AcAlN₂ (Cmce) | r²SCAN+rVV10 | magnetic moment 0.00 μ_B/atom
TbAl (Pbcm) | r2SCAN (remark: 4f moments left out) | magnetic moment 0.00 μ_B/atom
BaYPt₂ (Pmmn) | r2SCAN | magnetic moment 0.00 μ_B/atom
ZnNiO₃ (R3̄) | r2SCAN | magnetic moment 0.00 μ_B/atom
TbScCl6 (P42nm) | r²SCAN+rVV10 (remark: 4f moments left out) | magnetic moment 0.00 μ_B/atom
rubidium hexafluoroantimonate (R3̄) | r2SCAN | magnetic moment 0.00 μ_B/atom
Y2RuGa (P4/mmm) | r²SCAN+rVV10 | magnetic moment 0.00 μ_B/atom
RaSrO₂ (P4/nmm) | r2SCAN | magnetic moment 0.00 μ_B/atom
K₂CuNbSe₄ (Fddd) | r²SCAN+rVV10 | magnetic moment 0.00 μ_B/atom
ThV₂Ge₂C (P4/mmm) | PBE | magnetic moment 0.00 μ_B/atom
KNa₂AlV₂O₈ (P3̄m1) | r2SCAN | magnetic moment 0.00 μ_B/atom
Ba₂CuAs (R3̄m) | r2SCAN | magnetic moment 0.00 μ_B/atom
CaHfZrPd2 (I4mm) | r2SCAN | magnetic moment 0.00 μ_B/atom
ZrVP (Pnma) | r²SCAN+rVV10 | magnetic moment 0.00 μ_B/atom
TlRhS₂ (R3̄m) | r2SCAN | magnetic moment 0.00 μ_B/atom
B2 NbRu (Pm-3m) | r2SCAN | magnetic moment 0.24 μ_B/atom
PrPtP (P63/mmc) | r2SCAN (remark: 4f moments left out) | magnetic moment 0.00 μ_B/atom
Tl₈Si₃Te₃Se₇ (P1) | r²SCAN+rVV10 | magnetic moment 0.00 μ_B/atom
Rh₂TlP₂ (I4/mmm) | r²SCAN+rVV10 | magnetic moment 0.00 μ_B/atom
BaMgPt (P4/nmm) | r²SCAN+rVV10 | magnetic moment 0.00 μ_B/atom
Pa₂NiIn₄Te₂ (I4̄m2) | r2SCAN | magnetic moment 0.00 μ_B/atom
lithium iodate (R3̄) | HSE06+D3 | magnetic moment 0.00 μ_B/atom
La2ZnTiO6 (R-3) | r2SCAN | magnetic moment 0.00 μ_B/atom
Sc₂OsIr (Fm3̄m) | r2SCAN | magnetic moment 0.00 μ_B/atom
inverse perovskite Ba₃PbO | PBE | magnetic moment 0.00 μ_B/atom
Rb2ScInO4 (P2/m) | r2SCAN | magnetic moment 0.00 μ_B/atom
Zn₃ScAlO₆ (R3m) | r²SCAN+rVV10 | magnetic moment 0.00 μ_B/atom
rhombohedral Al4C3 (R-3m) | r²SCAN+rVV10 | magnetic moment 0.00 μ_B/atom
YScPd₂ (Fm3̄m) | r²SCAN+rVV10 | magnetic moment 0.00 μ_B/atom
Li₃LaBi₂ (P3̄m1) | r²SCAN+rVV10 | magnetic moment 0.00 μ_B/atom
Ba₃W₂O₉ (R3̄c) | r2SCAN | magnetic moment 0.00 μ_B/atom
PdAsS (P2₁3) | r2SCAN | magnetic moment 0.00 μ_B/atom